WMo3S5Se3 [Pm], bismuth at the selenium position (next to 3 Mo), 1 in 6 by r²SCAN+D3(BJ)-ATM (remark: doubtful: the moment doesn't fit the electron count, so bands are partly filled on this k-mesh) -> total spin magnetic moment of the cell 0.877 μ_B, maximum local spin moment 0.107 μ_B
manganese(II) oxide [R-3m], neutral manganese vacancy, 28-atom cell by DFT-PBEsol -> total spin magnetic moment of the cell 3 μ_B, maximum local spin moment 4.286 μ_B
Mn4Al11 [P-1], molybdenum at the manganese position (site 1 of 2), 1 in 8 by DFT-PBE (remark: doubtful: the moment doesn't fit the electron count, so bands are partly filled on this k-mesh) -> total spin magnetic moment of the cell 3.112 μ_B, maximum local spin moment 1.576 μ_B
ordered Ga0.8Al0.2As [I-4], neutral antisite aluminum on the arsenic sublattice (next to 1 Al and 3 Ga), 30-atom cell by WC (remark: doubtful) -> total spin magnetic moment of the cell 0.172 μ_B, maximum local spin moment 0.044 μ_B
HfSnS4 [P-3m1], arsenic at the sulfur position (next to 3 Hf), 1 in 16 by DFT (LDA) (remark: doubtful) -> total spin magnetic moment of the cell 0.007 μ_B, maximum local spin moment 0.001 μ_B
ordered Mg0.8Zn0.2O [R-3m], neutral zinc vacancy, 40-atom cell by DFT-PBEsol -> total spin magnetic moment of the cell 1.998 μ_B, maximum local spin moment 0.202 μ_B
chalcopyrite Ga0.5Al0.5N, zinc at the aluminum position, 1 in 8 by DFT-PBE (remark: doubtful) -> total spin magnetic moment of the cell 0.331 μ_B, maximum local spin moment 0.053 μ_B
ordered Mo0.5W0.5O3 [P4mm], neutral molybdenum vacancy, 32-atom cell by DFT-PBE (remark: doubtful: the moment doesn't fit the electron count, so bands are partly filled on this k-mesh) -> total spin magnetic moment of the cell 0.893 μ_B, maximum local spin moment 0.126 μ_B